Task: estimate the optB88-vdW result for NaMgTlF₄ [I4mm].
Answer: orientationally averaged effective hole mass (harmonic average) 1.037 m₀

Q: What does GGA-PBEsol give for Cd2SnSe2S2 [Fmm2]?
A: The orientationally averaged effective hole mass (harmonic average) is 0.350 m₀, the polycrystalline shear modulus in the Voigt-Reuss-Hill approximation is 13.11 GPa, the Hill-averaged Young's modulus is 33.76 GPa, the max. Γ phonon freq. (computed cell) is 329.9 cm^-1, the excess enthalpy over a mechanical mixture of I4̄2m Cd₂SnSe₄ and I4̄2m Cd₂SnS₄ is 0.566 meV/atom and the ν_VRH is 0.288.

Task: estimate the HSE result for RbNa₂P [Pmmn] (remark: doubtful).
Answer: orientationally averaged effective hole mass (harmonic average) 1.188 m₀

Task: estimate the r2SCAN+D3(BJ) result for Al₂SSe₂ [C2/m].
Answer: orientationally averaged effective hole mass (harmonic average) 1.020 m₀ and structural energy difference relative to the Imm2 form 39.69 meV/atom

Q: What does AM05 give for InSbO₃ [R3m]?
A: The orientationally averaged effective hole mass (harmonic average) is 1.915 m₀.

Q: What does r²SCAN give for CdSnZn₂Te₄ [I4̄]?
A: The orientationally averaged effective hole mass (harmonic average) is 0.491 m₀.

Q: What does r²SCAN give for PbB2SnO6 [R-3]?
A: The orientationally averaged effective hole mass (harmonic average) is 1.891 m₀.

Q: What does DFT-LDA give for SrCaNCl [R3̄m]?
A: The orientationally averaged effective hole mass (harmonic average) is 2.370 m₀.

Q: What does GGA-PBEsol give for CsKCd2SPo2 [Cm]?
A: The orientationally averaged effective hole mass (harmonic average) is 0.329 m₀, the polycrystalline shear modulus in the Voigt-Reuss-Hill approximation is 7.43 GPa, the Hill-averaged Young's modulus is 19.37 GPa, the max. Γ phonon freq. (computed cell) is 311.2 cm^-1, the excess enthalpy over a mechanical mixture of C2/m Cs₂Cd₂SPo₂ and C2/m K₂Cd₂SPo₂ is 0.659 meV/atom and the ν_VRH is 0.303.

Q: What does r²SCAN give for Ge6S2Te3Se [Cm] (remark: doubtful: it relaxed to a cell whose proportions differ from the given one's by over 8%)?
A: The orientationally averaged effective hole mass (harmonic average) is 0.336 m₀, the polycrystalline shear modulus in the Voigt-Reuss-Hill approximation is 16.20 GPa, the Hill-averaged Young's modulus is 40.95 GPa, the ν_VRH is 0.264 and the polycrystalline longitudinal sound velocity is 3.106 km s⁻¹.

Task: estimate the r2SCAN+D3(BJ)-ATM result for BaCaLaNbO6 [I-4] (remark: doubtful).
Answer: orientationally averaged effective hole mass (harmonic average) 2.592 m₀

Task: estimate the r²SCAN result for SrLi2SiTe4 [I222].
Answer: orientationally averaged effective hole mass (harmonic average) 0.481 m₀

Task: estimate the r²SCAN result for Mg₅VO₆ [C2/m] (remark: doubtful).
Answer: orientationally averaged effective hole mass (harmonic average) 5.521 m₀

Q: What does vdW-DF3-opt1 give for SrMgO₂ [P3₁21]?
A: The orientationally averaged effective hole mass (harmonic average) is 3.236 m₀, the polycrystalline shear modulus in the Voigt-Reuss-Hill approximation is 39.28 GPa, the Hill-averaged Young's modulus is 103.4 GPa, the C11 is 156.3 GPa and the C12 is 80.61 GPa.

Task: estimate the EV93 result for Li₄AuCl₃ [Pm3̄m].
Answer: orientationally averaged effective hole mass (harmonic average) 0.977 m₀

Q: What does MN15-L give for MgOCl [C2/m] (remark: doubtful)?
A: The orientationally averaged effective hole mass (harmonic average) is 1.582 m₀.

Q: What does GLLB-SC give for B₄PAs₂Sb [Pmm2]?
A: The orientationally averaged effective hole mass (harmonic average) is 0.247 m₀.

Q: What does r2SCAN+D4 give for CdPSeTe₂ [C2/m]?
A: The orientationally averaged effective hole mass (harmonic average) is 0.589 m₀.

Q: What does EV93 give for Sc2In2AlN5 [R3m] (remark: doubtful)?
A: The orientationally averaged effective hole mass (harmonic average) is 0.584 m₀.

Task: estimate the DFT-LDA result for B₃N₂P [I4̄m2] (remark: doubtful).
Answer: orientationally averaged effective hole mass (harmonic average) 0.288 m₀

Q: What does DFT-LDA give for KLaBaF₆ [P3] (remark: doubtful)?
A: The orientationally averaged effective hole mass (harmonic average) is 2.051 m₀.

Task: estimate the DFT-LDA result for NaGaP₂Se₃S₃ [P1].
Answer: orientationally averaged effective hole mass (harmonic average) 1.134 m₀

Task: estimate the vdW-DF3-opt1 result for Cd₂Mg₄S₅Se [R3m].
Answer: orientationally averaged effective hole mass (harmonic average) 0.592 m₀

Q: What does GGA-PBEsol give for LuCdPO [R3̄m]?
A: The orientationally averaged effective hole mass (harmonic average) is 0.401 m₀, the polycrystalline shear modulus in the Voigt-Reuss-Hill approximation is 49.75 GPa, the Hill-averaged Young's modulus is 127.9 GPa, the C11 is 159.1 GPa and the C12 is 74.31 GPa.